Simulation summary

cubic Co (#225), interstitial C paired with Mn substituting for Co, 108-site supercell, 3.06 Å apart, sharing 3 host neighbours, C beside 6 Co by r2SCAN meta-GGA => minimum C-Co distance 1.86 Å